Simulation summary

ωB97M-V//ωB97X-D3(BJ) run on gaseous P(NH2)(OtBu)2, name: aminobis(tert-butoxy)phosphine (remark: the ion is at best metastable) finished: ⟨r²⟩^(1/2) of the extra electron's orbital in the dissociated anion = 1.9 angstrom